| Formula | Space group | System | Functional | Remark | Result |
|---|---|---|---|---|---|
| Nb4Sn3 | I4/mmm | (101) surface, 7.0 Å film | DFT (r2SCAN) | - | calculated VBM–CBM gap 0.0 eV |
| alpha-Cu3V2O8 | P-1, #2 | Sb_V defect, substituted fraction x = 1/4 | PBEsol+DMFT | - | largest paramagnetic-state d-shell local moment at long times 0.858 Bohr magnetons; max. instantaneous d moment 0.948 Bohr magnetons |
| Mn5PtC2 | Immm | - | hybrid DFT (HSE06) | - | DOS near EF (about ±0.4 eV) 0.280 states/eV per atom; spin polarization P close to the Fermi level 23.94 %; maximum site-projected spin moment 3.829 Bohr magnetons |
| Sc3PtC | Imma, #74 | neutral Va_Pt defect, 30-atom cell, chemical potentials of the pure elements | hybrid DFT (HSE06) | doubtful: it includes the strain energy of another functional's geometry | defect formation enthalpy ΔHf 3.2 eV |
| MgHfTi2O7 | C2 | neutral O vacancy (site 3 of 4), 33-atom cell | r2SCAN+rVV10 | - | calculated largest eigenvalue gap in the neighborhood of the Fermi level 2.791 eV; calculated energy separation between the highest filled and lowest empty states 1.554 eV |
| AuAg2In | I4/mmm, #139 | - | hybrid DFT (HSE06) | - | calculated VBM–CBM gap 0.0 eV |
| Sb2Se2Te | R-3m, #166 | W_Sb defect, substituted fraction x = 1/14 | r2SCAN+rVV10 | - | net magnetic moment of the simulation cell (spin only) 3 Bohr magnetons; maximum site-projected spin moment 1.821 Bohr magnetons |
| Rh4Sn3As | Pm | Pt substituting for Rh (next to 1 As, 2 Rh and 5 Sn), 1 in 16 | MS1 | doubtful: it includes the strain energy of another functional's geometry | substitution energy -0.3 eV |
| Sc4AsPSe2 | P2/m | - | r2SCAN+D3(BJ) | - | DOS near EF (about ±0.4 eV) 0.399 states/eV per atom |
| Hf4Ni4Al2SbAs | I-4 | - | DFT (r2SCAN) | doubtful | directionally averaged hole effective mass (harmonic mean) 0.900 m₀ |
| TaTi3C4 | Pm-3m, #221 | Ge_C defect (next to 2 Ta and 4 Ti), substituted fraction x = 1/16 | DFT (r2SCAN) | doubtful | substitution energy 4.3 eV |
| La2PbI2 | P-3m1, #164 | neutral Pb_La defect, 35-atom cell, chemical potentials of the pure elements | MS1 | doubtful: it includes the strain energy of another functional's geometry | defect formation enthalpy ΔHf 2.4 eV |